Calculated properties

At the r2SCAN+rVV10 level, SSe$_2$Zr(100) surface in P2$_1$/m (terminated by Se over Zr, from the bulk band edges) shows an electron affinity of 4.71 eV.